alpha-PbO2 in Pbcn, (120) surface by r²SCAN => surface energy γ 1.02 J m-2
FeCoNi2(101) slab in P4/mmm, #123 by r²SCAN => surface energy γ 2.41 J m-2